Relaxed structures from a DFT study of CH3OH adsorbed on Rh(211) precovered with 1.7 (Cp) per nm²

They can include metastable forms and reference structures, such as a clean host or a free molecule. Learned potentials proposed many of the starting structures, and made any amorphous part.

A slab (C16H19ORh120), relaxed in rev-vdW-DF2 with the first 60 atoms held:
156
Lattice="13.4753 0 0 -2.6951 13.2031 0 0 0 25" pbc="T T F"
Rh 6.738 0 6
Rh -0.27 1.32 6
Rh 6.199 2.641 6
Rh -0.808 3.961 6
Rh 5.66 5.281 6
Rh -1.347 6.601 6
Rh 5.121 7.922 6
Rh -1.887 9.242 6
Rh 4.582 10.562 6
Rh -2.426 11.883 6
Rh 2.156 0.44 6.778
Rh 8.624 1.76 6.778
Rh 1.617 3.081 6.778
Rh 8.085 4.401 6.778
Rh 1.078 5.721 6.778
Rh 7.546 7.042 6.778
Rh 0.539 8.362 6.778
Rh 7.007 9.682 6.778
Rh 0 11.002 6.778
Rh 6.468 12.323 6.778
Rh 11.05 0.88 7.556
Rh 4.043 2.2 7.556
Rh 10.511 3.521 7.556
Rh 3.504 4.841 7.556
Rh 9.972 6.161 7.556
Rh 2.965 7.482 7.556
Rh 9.433 8.802 7.556
Rh 2.426 10.122 7.556
Rh 8.894 11.443 7.556
Rh 1.887 12.763 7.556
Rh 0 0 8.334
Rh 6.468 1.32 8.334
Rh -0.539 2.641 8.334
Rh 5.929 3.961 8.334
Rh -1.078 5.281 8.334
Rh 5.39 6.601 8.334
Rh -1.617 7.922 8.334
Rh 4.851 9.242 8.334
Rh -2.156 10.562 8.334
Rh 4.312 11.883 8.334
Rh 8.894 0.44 9.112
Rh 1.887 1.76 9.112
Rh 8.355 3.081 9.112
Rh 1.347 4.401 9.112
Rh 7.816 5.721 9.112
Rh 0.808 7.042 9.112
Rh 7.277 8.362 9.112
Rh 0.27 9.682 9.112
Rh 6.738 11.002 9.112
Rh -0.269 12.323 9.112
Rh 4.312 0.88 9.89
Rh 10.78 2.2 9.89
Rh 3.773 3.521 9.89
Rh 10.241 4.841 9.89
Rh 3.234 6.161 9.89
Rh 9.702 7.482 9.89
Rh 2.695 8.802 9.89
Rh 9.163 10.122 9.89
Rh 2.156 11.443 9.89
Rh 8.624 12.763 9.89
Rh 13.188 1.314 10.645
Rh 12.661 3.955 10.63
Rh 6.179 2.639 10.688
Rh 5.638 5.28 10.674
Rh 12.109 6.608 10.651
Rh 5.105 7.919 10.659
Rh 11.58 9.242 10.659
Rh 4.567 10.556 10.662
Rh 11.034 11.874 10.663
Rh 4.019 13.201 10.673
Rh 2.132 0.42 11.401
Rh 8.582 1.755 11.399
Rh 1.589 3.076 11.396
Rh 8.045 4.403 11.404
Rh 1.044 5.725 11.402
Rh 7.517 7.043 11.416
Rh 0.524 8.373 11.414
Rh 6.992 9.662 11.41
Rh -0.01 10.989 11.416
Rh 6.446 12.309 11.384
Rh 11.04 0.875 12.165
Rh 4.048 2.194 12.169
Rh 10.491 3.539 12.175
Rh 3.511 4.849 12.18
Rh 9.968 6.177 12.197
Rh 2.965 7.502 12.195
Rh 9.432 8.802 12.183
Rh 2.428 10.122 12.192
Rh 8.898 11.417 12.191
Rh 1.903 12.748 12.205
Rh 12.914 2.646 13.017
Rh 12.38 5.28 12.971
Rh 5.382 6.619 13.037
Rh -1.611 7.929 13.031
Rh 4.856 9.248 13.043
Rh 11.315 10.546 13.026
Rh 4.318 11.877 13.024
Rh 10.761 13.197 13.025
Rh 5.91 3.98 13.244
Rh 6.465 1.29 13.252
Rh 8.91 0.414 13.683
Rh 1.801 1.756 13.688
Rh 8.354 3.08 13.722
Rh 1.29 4.396 13.697
Rh 7.838 5.72 13.675
Rh 0.781 7.003 13.685
Rh 6.716 11.02 13.677
Rh -0.33 12.327 13.685
Rh 7.222 8.359 13.836
Rh 0.204 9.665 13.834
Rh 4.148 0.891 14.418
Rh 10.755 2.172 14.4
Rh 3.622 3.481 14.423
Rh 3.154 6.128 14.407
Rh 8.58 12.777 14.403
Rh 10.275 4.803 14.459
Rh 9.655 7.476 14.455
Rh 2.627 8.761 14.473
Rh 9.097 10.138 14.472
Rh 2.08 11.431 14.461
C 6.642 1.528 15.473
C 7.292 2.866 15.483
C 6.17 3.844 15.469
H -1.119 5.752 15.556
H 7.208 0.655 15.817
H 6.343 4.872 15.808
C 5.257 1.696 15.975
C 4.962 3.151 15.976
C 7.386 8.374 16
C 0.357 9.697 15.998
H 8.104 3.03 16.216
H -0.608 3.566 16.155
O 11.694 5.318 16.157
C 8.467 7.399 16.268
H 6.351 8.155 16.287
C 1.434 8.72 16.283
H -0.68 9.482 16.283
C 7.979 9.702 16.283
C 0.951 11.026 16.269
H 8.273 6.365 16.559
H 1.228 7.691 16.583
C 9.68 8.11 16.561
C 2.646 9.431 16.573
C 9.376 9.539 16.572
H 7.376 10.562 16.575
C 2.347 10.863 16.563
H 0.347 11.888 16.554
H 4.909 1.074 16.815
H 4.4 3.593 16.813
C 12.358 4.242 16.861
H 10.567 7.673 17.022
H 10.014 10.286 17.047
H 2.988 11.606 17.041
H 3.529 9.009 17.052
H 11.581 3.693 17.406
H -0.39 4.665 17.572

A slab (C16H19ORh120), relaxed in rev-vdW-DF2 with the first 60 atoms held:
156
Lattice="13.4753 0 0 -2.6951 13.2031 0 0 0 25" pbc="T T F"
Rh 6.738 0 6
Rh -0.27 1.32 6
Rh 6.199 2.641 6
Rh -0.808 3.961 6
Rh 5.66 5.281 6
Rh -1.347 6.601 6
Rh 5.121 7.922 6
Rh -1.887 9.242 6
Rh 4.582 10.562 6
Rh -2.426 11.883 6
Rh 2.156 0.44 6.778
Rh 8.624 1.76 6.778
Rh 1.617 3.081 6.778
Rh 8.085 4.401 6.778
Rh 1.078 5.721 6.778
Rh 7.546 7.042 6.778
Rh 0.539 8.362 6.778
Rh 7.007 9.682 6.778
Rh 0 11.002 6.778
Rh 6.468 12.323 6.778
Rh 11.05 0.88 7.556
Rh 4.043 2.2 7.556
Rh 10.511 3.521 7.556
Rh 3.504 4.841 7.556
Rh 9.972 6.161 7.556
Rh 2.965 7.482 7.556
Rh 9.433 8.802 7.556
Rh 2.426 10.122 7.556
Rh 8.894 11.443 7.556
Rh 1.887 12.763 7.556
Rh 0 0 8.334
Rh 6.468 1.32 8.334
Rh -0.539 2.641 8.334
Rh 5.929 3.961 8.334
Rh -1.078 5.281 8.334
Rh 5.39 6.601 8.334
Rh -1.617 7.922 8.334
Rh 4.851 9.242 8.334
Rh -2.156 10.562 8.334
Rh 4.312 11.883 8.334
Rh 8.894 0.44 9.112
Rh 1.887 1.76 9.112
Rh 8.355 3.081 9.112
Rh 1.347 4.401 9.112
Rh 7.816 5.721 9.112
Rh 0.808 7.042 9.112
Rh 7.277 8.362 9.112
Rh 0.27 9.682 9.112
Rh 6.738 11.002 9.112
Rh -0.269 12.323 9.112
Rh 4.312 0.88 9.89
Rh 10.78 2.2 9.89
Rh 3.773 3.521 9.89
Rh 10.241 4.841 9.89
Rh 3.234 6.161 9.89
Rh 9.702 7.482 9.89
Rh 2.695 8.802 9.89
Rh 9.163 10.122 9.89
Rh 2.156 11.443 9.89
Rh 8.624 12.763 9.89
Rh 12.643 3.952 10.65
Rh 13.192 1.316 10.652
Rh 6.183 2.635 10.655
Rh 5.642 5.281 10.654
Rh 12.103 6.609 10.656
Rh 5.108 7.921 10.661
Rh 11.576 9.243 10.663
Rh 4.571 10.56 10.669
Rh 11.034 11.874 10.669
Rh 4.029 13.198 10.658
Rh 2.132 0.423 11.398
Rh 8.604 1.733 11.427
Rh 1.59 3.075 11.39
Rh 8.058 4.394 11.399
Rh 1.042 5.725 11.399
Rh 7.523 7.048 11.416
Rh 0.522 8.372 11.416
Rh 6.999 9.677 11.416
Rh -0.014 10.986 11.415
Rh 6.452 12.326 11.424
Rh 11.048 0.875 12.178
Rh 4.038 2.191 12.175
Rh 10.51 3.508 12.199
Rh 3.497 4.849 12.172
Rh 9.975 6.167 12.212
Rh 2.964 7.504 12.197
Rh 9.436 8.804 12.194
Rh 2.428 10.124 12.195
Rh 8.899 11.443 12.217
Rh 1.892 12.745 12.196
Rh 13.471 0.011 13.027
Rh 6.453 1.318 13.021
Rh 12.933 2.635 13.045
Rh 5.909 3.963 13.031
Rh -1.078 5.28 12.984
Rh 5.378 6.603 13.037
Rh -1.61 7.932 13.036
Rh 4.852 9.242 13.031
Rh -2.155 10.563 13.04
Rh 4.304 11.882 13.024
Rh 1.861 1.771 13.695
Rh 8.315 3.107 13.669
Rh 1.33 4.387 13.698
Rh 7.809 5.684 13.675
Rh 0.799 7.007 13.681
Rh 6.708 11 13.663
Rh -0.297 12.352 13.683
Rh 7.213 8.327 13.811
Rh 0.219 9.671 13.836
Rh 8.819 0.433 13.894
Rh 4.243 0.904 14.409
Rh 10.71 2.205 14.45
Rh 3.715 3.509 14.41
Rh 3.179 6.113 14.411
Rh 8.606 12.771 14.441
Rh 10.233 4.851 14.451
Rh 9.639 7.455 14.474
Rh 2.643 8.766 14.476
Rh 9.078 10.099 14.473
Rh 2.088 11.459 14.474
H 12.519 4.286 15.49
C 8.499 1.136 15.981
C 7.323 8.278 15.968
C 0.368 9.699 16
C 6.292 12.994 16.029
H 7.452 1.421 16.093
O 11.839 4.609 16.137
H -0.937 6.593 16.174
H 6.293 8.016 16.233
C 7.85 9.63 16.235
H 5.655 12.121 16.178
C 9.624 2.039 16.296
C 8.439 7.353 16.271
C 1.454 8.73 16.285
H -0.668 9.478 16.283
C 0.951 11.032 16.277
C 7.737 13.023 16.345
C 10.793 1.23 16.503
H 7.192 10.456 16.495
H 8.275 6.317 16.571
H 1.261 7.701 16.589
C 9.608 8.125 16.581
C 2.659 9.452 16.576
C 9.243 9.542 16.572
C 2.347 10.881 16.575
H 0.34 11.889 16.561
H 9.48 3.036 16.716
C -1.077 5.732 16.85
H 11.7 1.564 17.006
H 8.202 12.256 16.971
H 10.501 7.752 17.079
H 3.545 9.034 17.057
H 9.828 10.312 17.078
H 2.973 11.63 17.061
H -0.113 5.443 17.297
H 11.688 5.984 17.647

A slab (C16H19ORh120), relaxed in rev-vdW-DF2 with the first 60 atoms held:
156
Lattice="13.4753 0 0 -2.6951 13.2031 0 0 0 25" pbc="T T F"
Rh 6.738 0 6
Rh -0.27 1.32 6
Rh 6.199 2.641 6
Rh -0.808 3.961 6
Rh 5.66 5.281 6
Rh -1.347 6.601 6
Rh 5.121 7.922 6
Rh -1.887 9.242 6
Rh 4.582 10.562 6
Rh -2.426 11.883 6
Rh 2.156 0.44 6.778
Rh 8.624 1.76 6.778
Rh 1.617 3.081 6.778
Rh 8.085 4.401 6.778
Rh 1.078 5.721 6.778
Rh 7.546 7.042 6.778
Rh 0.539 8.362 6.778
Rh 7.007 9.682 6.778
Rh 0 11.002 6.778
Rh 6.468 12.323 6.778
Rh 11.05 0.88 7.556
Rh 4.043 2.2 7.556
Rh 10.511 3.521 7.556
Rh 3.504 4.841 7.556
Rh 9.972 6.161 7.556
Rh 2.965 7.482 7.556
Rh 9.433 8.802 7.556
Rh 2.426 10.122 7.556
Rh 8.894 11.443 7.556
Rh 1.887 12.763 7.556
Rh 0 0 8.334
Rh 6.468 1.32 8.334
Rh -0.539 2.641 8.334
Rh 5.929 3.961 8.334
Rh -1.078 5.281 8.334
Rh 5.39 6.601 8.334
Rh -1.617 7.922 8.334
Rh 4.851 9.242 8.334
Rh -2.156 10.562 8.334
Rh 4.312 11.883 8.334
Rh 8.894 0.44 9.112
Rh 1.887 1.76 9.112
Rh 8.355 3.081 9.112
Rh 1.347 4.401 9.112
Rh 7.816 5.721 9.112
Rh 0.808 7.042 9.112
Rh 7.277 8.362 9.112
Rh 0.27 9.682 9.112
Rh 6.738 11.002 9.112
Rh -0.269 12.323 9.112
Rh 4.312 0.88 9.89
Rh 10.78 2.2 9.89
Rh 3.773 3.521 9.89
Rh 10.241 4.841 9.89
Rh 3.234 6.161 9.89
Rh 9.702 7.482 9.89
Rh 2.695 8.802 9.89
Rh 9.163 10.122 9.89
Rh 2.156 11.443 9.89
Rh 8.624 12.763 9.89
Rh 13.191 1.32 10.652
Rh 6.183 2.634 10.655
Rh 12.643 3.956 10.658
Rh 5.641 5.282 10.654
Rh 12.107 6.602 10.664
Rh 5.107 7.923 10.661
Rh 11.576 9.24 10.663
Rh 4.571 10.56 10.669
Rh 11.033 11.874 10.667
Rh 4.029 13.198 10.659
Rh 2.131 0.421 11.397
Rh 8.604 1.73 11.427
Rh 1.591 3.075 11.388
Rh 8.054 4.395 11.398
Rh 1.044 5.726 11.397
Rh 7.519 7.052 11.414
Rh 0.522 8.371 11.414
Rh 6.999 9.679 11.419
Rh -0.012 10.985 11.412
Rh 6.453 12.325 11.425
Rh 11.05 0.877 12.184
Rh 4.039 2.189 12.174
Rh 10.508 3.504 12.192
Rh 3.494 4.849 12.174
Rh 9.971 6.174 12.193
Rh 2.963 7.503 12.198
Rh 9.435 8.806 12.191
Rh 2.43 10.123 12.197
Rh 8.898 11.443 12.218
Rh 1.893 12.742 12.197
Rh 13.47 0.008 13.025
Rh 6.453 1.316 13.023
Rh 12.934 2.634 13.038
Rh 5.905 3.961 13.025
Rh 12.39 5.275 13.034
Rh 5.376 6.607 13.038
Rh -1.611 7.929 13.032
Rh 4.853 9.245 13.033
Rh -2.153 10.564 13.039
Rh 4.306 11.883 13.027
Rh 1.865 1.77 13.691
Rh 8.31 3.104 13.666
Rh 1.328 4.386 13.692
Rh 7.786 5.693 13.671
Rh 0.795 7.004 13.68
Rh 6.714 11.001 13.668
Rh -0.294 12.348 13.681
Rh 7.219 8.331 13.826
Rh 0.218 9.67 13.827
Rh 8.83 0.441 13.891
Rh 4.243 0.9 14.412
Rh 3.714 3.507 14.409
Rh 10.18 4.832 14.395
Rh 3.18 6.112 14.41
Rh 8.615 12.782 14.446
Rh 10.716 2.235 14.475
Rh 9.648 7.441 14.464
Rh 2.638 8.763 14.475
Rh 9.092 10.094 14.469
Rh 2.085 11.453 14.48
H -2.239 12.451 15.649
C 8.49 1.116 15.976
C 7.377 8.288 15.99
C 0.347 9.683 15.991
C 6.316 12.986 16.03
H 7.436 1.375 16.086
H 5.698 12.097 16.172
C 9.59 2.045 16.306
C 8.477 7.34 16.278
H 6.345 8.044 16.268
C 1.419 8.703 16.274
H -0.693 9.473 16.264
C 7.936 9.627 16.261
C 0.936 11.009 16.278
H 0.466 1.396 16.383
C 7.754 13.049 16.353
C 10.776 1.263 16.519
H 7.3 10.463 16.546
H 8.296 6.306 16.574
H 1.211 7.672 16.561
C 9.668 8.085 16.574
C 2.629 9.412 16.578
C 9.333 9.509 16.57
C 2.329 10.844 16.581
H 0.319 11.857 16.573
O -2.232 12.508 16.635
H 9.409 3.031 16.738
H 2.025 0.7 16.901
C 0.927 0.604 17.001
H 11.668 1.608 17.039
H 10.565 7.682 17.044
H 9.953 10.278 17.037
H 8.258 12.293 16.962
H 3.507 8.985 17.065
H 2.959 11.585 17.075
H 0.657 0.761 18.055

A slab (C16H19ORh120), relaxed in rev-vdW-DF2 with the first 60 atoms held:
156
Lattice="13.4753 0 0 -2.6951 13.2031 0 0 0 25" pbc="T T F"
Rh 6.738 0 6
Rh -0.27 1.32 6
Rh 6.199 2.641 6
Rh -0.808 3.961 6
Rh 5.66 5.281 6
Rh -1.347 6.601 6
Rh 5.121 7.922 6
Rh -1.887 9.242 6
Rh 4.582 10.562 6
Rh -2.426 11.883 6
Rh 2.156 0.44 6.778
Rh 8.624 1.76 6.778
Rh 1.617 3.081 6.778
Rh 8.085 4.401 6.778
Rh 1.078 5.721 6.778
Rh 7.546 7.042 6.778
Rh 0.539 8.362 6.778
Rh 7.007 9.682 6.778
Rh 0 11.002 6.778
Rh 6.468 12.323 6.778
Rh 11.05 0.88 7.556
Rh 4.043 2.2 7.556
Rh 10.511 3.521 7.556
Rh 3.504 4.841 7.556
Rh 9.972 6.161 7.556
Rh 2.965 7.482 7.556
Rh 9.433 8.802 7.556
Rh 2.426 10.122 7.556
Rh 8.894 11.443 7.556
Rh 1.887 12.763 7.556
Rh 0 0 8.334
Rh 6.468 1.32 8.334
Rh -0.539 2.641 8.334
Rh 5.929 3.961 8.334
Rh -1.078 5.281 8.334
Rh 5.39 6.601 8.334
Rh -1.617 7.922 8.334
Rh 4.851 9.242 8.334
Rh -2.156 10.562 8.334
Rh 4.312 11.883 8.334
Rh 8.894 0.44 9.112
Rh 1.887 1.76 9.112
Rh 8.355 3.081 9.112
Rh 1.347 4.401 9.112
Rh 7.816 5.721 9.112
Rh 0.808 7.042 9.112
Rh 7.277 8.362 9.112
Rh 0.27 9.682 9.112
Rh 6.738 11.002 9.112
Rh -0.269 12.323 9.112
Rh 4.312 0.88 9.89
Rh 10.78 2.2 9.89
Rh 3.773 3.521 9.89
Rh 10.241 4.841 9.89
Rh 3.234 6.161 9.89
Rh 9.702 7.482 9.89
Rh 2.695 8.802 9.89
Rh 9.163 10.122 9.89
Rh 2.156 11.443 9.89
Rh 8.624 12.763 9.89
Rh 13.191 1.319 10.654
Rh 6.184 2.633 10.654
Rh 12.645 3.957 10.658
Rh 5.64 5.28 10.656
Rh 12.108 6.602 10.664
Rh 5.105 7.923 10.662
Rh 11.577 9.24 10.663
Rh 4.571 10.56 10.669
Rh 11.033 11.874 10.667
Rh 4.029 13.197 10.66
Rh 2.131 0.422 11.396
Rh 8.604 1.73 11.427
Rh 1.593 3.078 11.388
Rh 8.056 4.394 11.397
Rh 1.046 5.726 11.4
Rh 7.521 7.052 11.412
Rh 0.526 8.369 11.415
Rh 6.998 9.678 11.418
Rh -0.012 10.985 11.412
Rh 6.453 12.326 11.426
Rh 11.05 0.878 12.183
Rh 4.038 2.189 12.166
Rh 10.508 3.504 12.191
Rh 3.492 4.858 12.189
Rh 9.972 6.173 12.192
Rh 2.966 7.488 12.225
Rh 9.437 8.806 12.192
Rh 2.432 10.118 12.196
Rh 8.897 11.44 12.218
Rh 1.893 12.74 12.195
Rh 13.47 0.007 13.026
Rh 6.452 1.315 13.024
Rh 12.936 2.635 13.036
Rh 5.906 3.963 13.029
Rh 12.39 5.275 13.039
Rh 5.388 6.608 13.026
Rh -1.611 7.929 13.034
Rh 4.856 9.244 13.035
Rh -2.154 10.565 13.036
Rh 4.307 11.881 13.027
Rh 1.858 1.762 13.69
Rh 8.31 3.103 13.666
Rh 1.327 4.38 13.695
Rh 7.788 5.692 13.671
Rh 0.787 7.009 13.68
Rh 6.715 11.001 13.668
Rh -0.298 12.35 13.679
Rh 7.222 8.333 13.822
Rh 0.213 9.677 13.824
Rh 8.831 0.441 13.896
Rh 4.243 0.9 14.406
Rh 3.71 3.479 14.393
Rh 10.18 4.831 14.395
Rh 3.199 6.127 14.439
Rh 8.616 12.778 14.443
Rh 10.722 2.235 14.471
Rh 9.648 7.438 14.467
Rh 2.632 8.781 14.471
Rh 9.096 10.096 14.476
Rh 2.084 11.459 14.478
C 8.508 1.13 15.984
C 7.37 8.296 15.98
C 0.342 9.704 15.987
C 6.321 12.995 16.032
H 7.457 1.399 16.095
H 5.696 12.112 16.179
C 9.618 2.049 16.309
C 8.459 7.335 16.271
H 6.333 8.069 16.253
C 1.41 8.718 16.267
H -0.698 9.492 16.258
C 7.939 9.63 16.26
C 0.94 11.028 16.274
C 7.763 13.044 16.35
C 10.799 1.256 16.513
H 1.205 7.685 16.546
H 8.268 6.299 16.558
C 9.656 8.065 16.576
C 2.623 9.42 16.576
C 9.334 9.493 16.573
H 7.309 10.467 16.552
C 2.332 10.854 16.58
H 0.341 11.892 16.562
H 9.449 3.036 16.743
H 2.687 4.959 16.653
O 3.118 5.839 16.69
H 5.041 4.982 16.802
H 11.702 1.595 17.02
H 8.24 12.284 16.976
H 10.545 7.652 17.054
H 3.495 8.987 17.068
H 9.953 10.245 17.065
H 2.967 11.592 17.072
C 4.403 5.698 17.343
H 4.869 6.69 17.321
H 4.257 5.379 18.386
